DFT results

detailed balance with unit sticking on optB88-vdW//rev-vdW-DF2 run on CH₃NH₂(ads) on Mo(321) (remark: the same calculation in rev-vdW-DF2 missed its lab check on binding energies) finished: log10 of the thermal desorption rate constant k_des in s⁻¹ at 200 °C = 2.3, log10 of the thermal desorption rate constant k_des in s⁻¹ at 300 °C = 4.7, log10 of the thermal desorption rate constant k_des in s⁻¹ at 400 °C = 6.3
detailed balance with unit sticking on RPBE//rev-vdW-DF2 run on RuCl₃(ads) on Ru(0001) (remark: the same calculation in rev-vdW-DF2 missed its lab check on binding energies; some starts fell apart, so it may be short-lived) finished: log10 of the thermal desorption rate constant k_des in s⁻¹ at 200 °C = -16.3, log10 of the thermal desorption rate constant k_des in s⁻¹ at 300 °C = -10.4, log10 of the thermal desorption rate constant k_des in s⁻¹ at 400 °C = -6.3
detailed balance with unit sticking on RPBE//rev-vdW-DF2 run on CH₃CCH on Si-terminated tetragonal MoSi₂(112) (remark: the same calculation in rev-vdW-DF2 missed its lab check on binding energies) finished: log10 of the thermal desorption rate constant k_des in s⁻¹ at 200 °C = 5.2, log10 of the thermal desorption rate constant k_des in s⁻¹ at 300 °C = 7.4, log10 of the thermal desorption rate constant k_des in s⁻¹ at 400 °C = 9.0
detailed balance with unit sticking on rev-vdW-DF2 run on Al(CH3CH(CH2)CH3)2(N(CH3)2) adsorbed on Al-terminated Al3Ta(110) (remark: this method missed its lab check on binding energies) finished: log10 of the thermal desorption rate constant k_des in s⁻¹ at 200 °C = -1.8, log10 of the thermal desorption rate constant k_des in s⁻¹ at 300 °C = 2.0, log10 of the thermal desorption rate constant k_des in s⁻¹ at 400 °C = 4.6
detailed balance with unit sticking on optB88-vdW//rev-vdW-DF2 run on Ir(MeCp)(chd) adsorbed on Ir(211), chd: 1,3-cyclohexadiene (remark: the same calculation in rev-vdW-DF2 missed its lab check on binding energies; some starts fell apart, so it may be short-lived) finished: log10 of the thermal desorption rate constant k_des in s⁻¹ at 200 °C = -31.6, log10 of the thermal desorption rate constant k_des in s⁻¹ at 300 °C = -22.7, log10 of the thermal desorption rate constant k_des in s⁻¹ at 400 °C = -16.4
detailed balance with unit sticking on optB88-vdW//rev-vdW-DF2 run on SiHF₃(ads) on Rh(111) (remark: the same calculation in rev-vdW-DF2 missed its lab check on binding energies; some starts fell apart, so it may be short-lived) finished: log10 of the thermal desorption rate constant k_des in s⁻¹ at 200 °C = 12.3, log10 of the thermal desorption rate constant k_des in s⁻¹ at 300 °C = 12.7, log10 of the thermal desorption rate constant k_des in s⁻¹ at 400 °C = 12.9
detailed balance with unit sticking on r2SCAN+rVV10//rev-vdW-DF2 run on AlH₂F on Al-terminated RuAl(100) (remark: the same calculation in rev-vdW-DF2 missed its lab check on binding energies) finished: log10 of the thermal desorption rate constant k_des in s⁻¹ at 200 °C = -10.0, log10 of the thermal desorption rate constant k_des in s⁻¹ at 300 °C = -5.2, log10 of the thermal desorption rate constant k_des in s⁻¹ at 400 °C = -1.9
detailed balance with unit sticking on rev-vdW-DF2 run on CH₃CCH adsorbed on Al-terminated γ-TiAl(110) (remark: this method missed its lab check on binding energies) finished: log10 of the thermal desorption rate constant k_des in s⁻¹ at 200 °C = -8.5, log10 of the thermal desorption rate constant k_des in s⁻¹ at 300 °C = -4.0, log10 of the thermal desorption rate constant k_des in s⁻¹ at 400 °C = -0.8
detailed balance with unit sticking on rev-vdW-DF2 run on SiH3Cl adsorbed on Co/Si-terminated CoSi2(110) (remark: this method missed its lab check on binding energies; some starts fell apart, so it may be short-lived) finished: log10 of the thermal desorption rate constant k_des in s⁻¹ at 200 °C = 11.3, log10 of the thermal desorption rate constant k_des in s⁻¹ at 300 °C = 11.9, log10 of the thermal desorption rate constant k_des in s⁻¹ at 400 °C = 12.3
detailed balance with unit sticking on r2SCAN+rVV10//rev-vdW-DF2 run on CH₂CCHCCH on the mixed aluminum/iridium-terminated IrAl (110) surface (remark: the same calculation in rev-vdW-DF2 missed its lab check on binding energies) finished: log10 of the thermal desorption rate constant k_des in s⁻¹ at 200 °C = -22.4, log10 of the thermal desorption rate constant k_des in s⁻¹ at 300 °C = -14.9, log10 of the thermal desorption rate constant k_des in s⁻¹ at 400 °C = -9.7
detailed balance with unit sticking on r2SCAN+rVV10//rev-vdW-DF2 run on EtCpH adsorbed on Ni-terminated δ-Ni2Si(100) (axes b < a < c), EtCpH: 1-ethylcyclopentadiene (remark: the same calculation in rev-vdW-DF2 missed its lab check on binding energies) finished: log10 of the thermal desorption rate constant k_des in s⁻¹ at 200 °C = -7.2, log10 of the thermal desorption rate constant k_des in s⁻¹ at 300 °C = -2.7, log10 of the thermal desorption rate constant k_des in s⁻¹ at 400 °C = 0.4
detailed balance with unit sticking on r2SCAN+rVV10//rev-vdW-DF2 run on SiCl₂F₂ on Si-terminated tetragonal WSi₂(112) (remark: the same calculation in rev-vdW-DF2 missed its lab check on binding energies) finished: log10 of the thermal desorption rate constant k_des in s⁻¹ at 200 °C = 13.0, log10 of the thermal desorption rate constant k_des in s⁻¹ at 300 °C = 13.4, log10 of the thermal desorption rate constant k_des in s⁻¹ at 400 °C = 13.7
detailed balance with unit sticking on r2SCAN+rVV10//rev-vdW-DF2 run on I atom adsorbed on the Ni/Si-terminated (111) surface of NiSi (remark: the same calculation in rev-vdW-DF2 missed its lab check on binding energies) finished: log10 of the thermal desorption rate constant k_des in s⁻¹ at 200 °C = -16.6, log10 of the thermal desorption rate constant k_des in s⁻¹ at 300 °C = -11.3, log10 of the thermal desorption rate constant k_des in s⁻¹ at 400 °C = -7.6
detailed balance with unit sticking on r2SCAN+rVV10//rev-vdW-DF2 run on Al(CH3CH(CH2)CH3)2F adsorbed on Al/Rh-terminated RhAl(110) (remark: the same calculation in rev-vdW-DF2 missed its lab check on binding energies) finished: log10 of the thermal desorption rate constant k_des in s⁻¹ at 200 °C = -6.3, log10 of the thermal desorption rate constant k_des in s⁻¹ at 300 °C = -1.8, log10 of the thermal desorption rate constant k_des in s⁻¹ at 400 °C = 1.3
detailed balance with unit sticking on r2SCAN+rVV10//rev-vdW-DF2 run on atomic F adsorbed on Al-terminated θ-CuAl2(001) (remark: the same calculation in rev-vdW-DF2 missed its lab check on binding energies) finished: log10 of the thermal desorption rate constant k_des in s⁻¹ at 200 °C = -43.3, log10 of the thermal desorption rate constant k_des in s⁻¹ at 300 °C = -33.3, log10 of the thermal desorption rate constant k_des in s⁻¹ at 400 °C = -26.2
detailed balance with unit sticking on optB88-vdW//rev-vdW-DF2 run on Al(CH₂CHCH₂)(CH₃)₂ on the mixed aluminum/cobalt-terminated CoAl (110) surface (remark: the same calculation in rev-vdW-DF2 missed its lab check on binding energies; a bond is so stretched that an adsorbate may be little more than its pieces; some starts fell apart, so it may be short-lived) finished: log10 of the thermal desorption rate constant k_des in s⁻¹ at 200 °C = -8.7, log10 of the thermal desorption rate constant k_des in s⁻¹ at 300 °C = -4.0, log10 of the thermal desorption rate constant k_des in s⁻¹ at 400 °C = -0.7
detailed balance with unit sticking on rev-vdW-DF2 run on SiHCl₃ adsorbed on C49 TiSi₂(021) with Si termination (a < c < b setting) (remark: this method missed its lab check on binding energies) finished: log10 of the thermal desorption rate constant k_des in s⁻¹ at 200 °C = 12.9, log10 of the thermal desorption rate constant k_des in s⁻¹ at 300 °C = 13.3, log10 of the thermal desorption rate constant k_des in s⁻¹ at 400 °C = 13.6
detailed balance with unit sticking on rev-vdW-DF2 run on ZnI2 adsorbed on Cu(111) (remark: this method missed its lab check on binding energies; an adsorbate has partly split; close to its periodic image, so may depend on the cell's size; some starts fell apart, so it may be short-lived) finished: log10 of the thermal desorption rate constant k_des in s⁻¹ at 200 °C = -4.0, log10 of the thermal desorption rate constant k_des in s⁻¹ at 300 °C = -0.6, log10 of the thermal desorption rate constant k_des in s⁻¹ at 400 °C = 1.7
detailed balance with unit sticking on rev-vdW-DF2 run on WOBr₂(ads) on W(110) (remark: this method missed its lab check on binding energies; some starts fell apart, so it may be short-lived) finished: log10 of the thermal desorption rate constant k_des in s⁻¹ at 200 °C = -37.4, log10 of the thermal desorption rate constant k_des in s⁻¹ at 300 °C = -27.6, log10 of the thermal desorption rate constant k_des in s⁻¹ at 400 °C = -20.8
detailed balance with unit sticking on r2SCAN+rVV10//rev-vdW-DF2 run on AlClI₂ on Al-terminated Al₃Ti(110) (remark: the same calculation in rev-vdW-DF2 missed its lab check on binding energies; some starts fell apart, so it may be short-lived) finished: log10 of the thermal desorption rate constant k_des in s⁻¹ at 200 °C = -7.2, log10 of the thermal desorption rate constant k_des in s⁻¹ at 300 °C = -2.9, log10 of the thermal desorption rate constant k_des in s⁻¹ at 400 °C = 0.0
detailed balance with unit sticking on r2SCAN+rVV10//rev-vdW-DF2 run on SiCl2F2 adsorbed on Co/Si-terminated CoSi(100) (remark: the same calculation in rev-vdW-DF2 missed its lab check on binding energies; an adsorbed state has a lower form, perhaps behind a barrier; the slab's lower magnetic state isn't used) finished: log10 of the thermal desorption rate constant k_des in s⁻¹ at 200 °C = 10.3, log10 of the thermal desorption rate constant k_des in s⁻¹ at 300 °C = 11.3, log10 of the thermal desorption rate constant k_des in s⁻¹ at 400 °C = 11.9
detailed balance with unit sticking on rev-vdW-DF2 run on SiCl₃CH₂CHCH₂(ads) on PtSi(011) (b < a < c setting) with outermost Si layer (remark: this method missed its lab check on binding energies) finished: log10 of the thermal desorption rate constant k_des in s⁻¹ at 200 °C = 1.0, log10 of the thermal desorption rate constant k_des in s⁻¹ at 300 °C = 4.2, log10 of the thermal desorption rate constant k_des in s⁻¹ at 400 °C = 6.4
detailed balance with unit sticking on rev-vdW-DF2 run on CH₃F on the mixed nitrogen/titanium-terminated TiN (100) surface (remark: this method missed its lab check on binding energies) finished: log10 of the thermal desorption rate constant k_des in s⁻¹ at 200 °C = 11.5, log10 of the thermal desorption rate constant k_des in s⁻¹ at 300 °C = 12.0, log10 of the thermal desorption rate constant k_des in s⁻¹ at 400 °C = 12.3
detailed balance with unit sticking on r2SCAN+rVV10//rev-vdW-DF2 run on N₂H₄ adsorbed on the N termination of epsilon-TaN(101̄1) (remark: the same calculation in rev-vdW-DF2 missed its lab check on binding energies) finished: log10 of the thermal desorption rate constant k_des in s⁻¹ at 200 °C = -5.5, log10 of the thermal desorption rate constant k_des in s⁻¹ at 300 °C = -1.5, log10 of the thermal desorption rate constant k_des in s⁻¹ at 400 °C = 1.2